Within r2SCAN, an O vacancy near the interface of monoclinic HfO2(001) on amorphous SiO2 (5.9 Å into the monoclinic HfO2 from interface 1) (remark: one site in one model; shallow levels aren't counted) is found to have a stable charge state (E$_{F}$ at VBM of monoclinic HfO$_{2}$) of 2 e and a q$_{stable}$ (E$_{F}$ at CBM of m-HfO$_{2}$) of -1 e.